DFT results

Compound  Space group  Functional  Result
LaAuInGa  F-43m  r2SCAN meta-GGA  average QTAIM atomic volume of La 21.3 Å³; average QTAIM atomic volume of Au 26.5 Å³; average QTAIM atomic volume of In 22.8 Å³; average QTAIM atomic volume of Ga 22.1 Å³
Cu9(PO4)8  P-1  r2SCAN meta-GGA  average QTAIM atomic volume of Cu 9.8 Å³; average QTAIM atomic volume of P 2.8 Å³; average QTAIM atomic volume of O 14.6 Å³
Ti2PS10  P21212  r2SCAN+rVV10  average QTAIM atomic volume of Ti 8.8 Å³; average QTAIM atomic volume of P 10.0 Å³; average QTAIM atomic volume of S 26.1 Å³
Ce2PuSb2N2  C2/m  r2SCAN meta-GGA  average QTAIM atomic volume of Ce 19.8 Å³; average QTAIM atomic volume of Pu 20.3 Å³; average QTAIM atomic volume of Sb 36.6 Å³; average QTAIM atomic volume of N 14.1 Å³
YSi3N5  P212121  r2SCAN meta-GGA  average QTAIM atomic volume of Y 14.1 Å³; average QTAIM atomic volume of Si 3.1 Å³; average QTAIM atomic volume of N 15.7 Å³
NiCu  Cm  r2SCAN meta-GGA  average QTAIM atomic volume of Ni 11.0 Å³; average QTAIM atomic volume of Cu 10.8 Å³
Sr3Pd2Au9  Immm  r2SCAN meta-GGA  average QTAIM atomic volume of Sr 18.0 Å³; average QTAIM atomic volume of Pd 18.4 Å³; average QTAIM atomic volume of Au 23.7 Å³
LaNiAl3  Pnma  r2SCAN meta-GGA  average QTAIM atomic volume of La 23.2 Å³; average QTAIM atomic volume of Ni 26.7 Å³; average QTAIM atomic volume of Al 14.6 Å³
Mg11In13  Cmmm  r2SCAN meta-GGA  average QTAIM atomic volume of Mg 8.3 Å³; average QTAIM atomic volume of In 35.5 Å³
Cs4K2BiP  P-6m2  r2SCAN+rVV10  average QTAIM atomic volume of Cs 44.4 Å³; average QTAIM atomic volume of K 27.2 Å³; average QTAIM atomic volume of Bi 72.0 Å³; average QTAIM atomic volume of P 59.4 Å³
Au2NbAl  P4/mmm  r2SCAN meta-GGA  average QTAIM atomic volume of Au 22.5 Å³; average QTAIM atomic volume of Nb 15.0 Å³; average QTAIM atomic volume of Al 6.8 Å³
Zr2Zn  I4/mmm  r2SCAN meta-GGA  average QTAIM atomic volume of Zr 19.1 Å³; average QTAIM atomic volume of Zn 21.6 Å³
TaAu3  Pmmn  r2SCAN meta-GGA  average QTAIM atomic volume of Ta 13.4 Å³; average QTAIM atomic volume of Au 18.5 Å³
Ta2NiTeSe4  Cmcm  r2SCAN+rVV10  average QTAIM atomic volume of Ni 12.8 Å³; average QTAIM atomic volume of Ta 13.4 Å³; average QTAIM atomic volume of Te 31.1 Å³; average QTAIM atomic volume of Se 28.5 Å³
AgIn4SnS8  R3m  r2SCAN meta-GGA  average QTAIM atomic volume of Ag 22.8 Å³; average QTAIM atomic volume of In 16.7 Å³; average QTAIM atomic volume of Sn 17.0 Å³; average QTAIM atomic volume of S 27.6 Å³
YbPtO3  Cmcm  r2SCAN meta-GGA  average QTAIM atomic volume of Yb 12.1 Å³; average QTAIM atomic volume of Pt 13.5 Å³; average QTAIM atomic volume of O 10.8 Å³
CoRuS2  P-4m2  r2SCAN+rVV10  average QTAIM atomic volume of Co 11.1 Å³; average QTAIM atomic volume of Ru 15.4 Å³; average QTAIM atomic volume of S 20.4 Å³
Ba3GaAlGe2  Imm2  r2SCAN meta-GGA  average QTAIM atomic volume of Ba 31.2 Å³; average QTAIM atomic volume of Ga 28.6 Å³; average QTAIM atomic volume of Al 18.3 Å³; average QTAIM atomic volume of Ge 40.4 Å³
Rb2PdTe3O12  R-3m  r2SCAN meta-GGA  average QTAIM atomic volume of Rb 26.9 Å³; average QTAIM atomic volume of Pd 10.9 Å³; average QTAIM atomic volume of Te 8.5 Å³; average QTAIM atomic volume of O 14.0 Å³
PuTiO5  C2/m  r2SCAN+U  average QTAIM atomic volume of Pu 14.3 Å³; average QTAIM atomic volume of Ti 6.9 Å³; average QTAIM atomic volume of O 13.8 Å³
Zn3Al24O40  Cm  r2SCAN meta-GGA  average QTAIM atomic volume of Zn 9.7 Å³; average QTAIM atomic volume of Al 3.3 Å³; average QTAIM atomic volume of O 13.0 Å³
Ba2CaWO6  Fm-3m  r2SCAN meta-GGA  average QTAIM atomic volume of Ba 23.1 Å³; average QTAIM atomic volume of Ca 10.7 Å³; average QTAIM atomic volume of W 8.4 Å³; average QTAIM atomic volume of O 13.8 Å³
Zr2AgZn  P4mm  r2SCAN meta-GGA  average QTAIM atomic volume of Zr 19.1 Å³; average QTAIM atomic volume of Ag 21.2 Å³; average QTAIM atomic volume of Zn 17.1 Å³
T′-phase Sm2CuO4  -  r2SCAN+U  average QTAIM atomic volume of Sm 14.8 Å³; average QTAIM atomic volume of Cu 11.7 Å³; average QTAIM atomic volume of O 12.6 Å³
PdPt2Ge4  C2/m  r2SCAN meta-GGA  average QTAIM atomic volume of Pd 17.6 Å³; average QTAIM atomic volume of Pt 20.2 Å³; average QTAIM atomic volume of Ge 15.8 Å³
CsLiOs2O8  C2/m  r2SCAN meta-GGA  average QTAIM atomic volume of Cs 35.7 Å³; average QTAIM atomic volume of Li 3.1 Å³; average QTAIM atomic volume of Os 13.7 Å³; average QTAIM atomic volume of O 17.5 Å³
MgNiPd6  P4/mmm  r2SCAN meta-GGA  average QTAIM atomic volume of Mg 5.3 Å³; average QTAIM atomic volume of Ni 11.2 Å³; average QTAIM atomic volume of Pd 16.7 Å³
La2Pd3Zn  Fmmm  r2SCAN meta-GGA  average QTAIM atomic volume of La 22.1 Å³; average QTAIM atomic volume of Pd 24.4 Å³; average QTAIM atomic volume of Zn 17.6 Å³
InTiS2  R-3m  r2SCAN meta-GGA  average QTAIM atomic volume of In 28.4 Å³; average QTAIM atomic volume of Ti 8.8 Å³; average QTAIM atomic volume of S 24.1 Å³
Sr2Cu2Sn  C2/c  r2SCAN meta-GGA  average QTAIM atomic volume of Sr 20.4 Å³; average QTAIM atomic volume of Cu 23.0 Å³; average QTAIM atomic volume of Sn 37.7 Å³
Hf6NiSi2  P-62m  r2SCAN meta-GGA  average QTAIM atomic volume of Hf 16.7 Å³; average QTAIM atomic volume of Ni 19.6 Å³; average QTAIM atomic volume of Si 23.6 Å³
CsCu2I2Cl  P21/m  r2SCAN+rVV10  average QTAIM atomic volume of Cs 38.3 Å³; average QTAIM atomic volume of Cu 14.1 Å³; average QTAIM atomic volume of I 42.3 Å³; average QTAIM atomic volume of Cl 31.5 Å³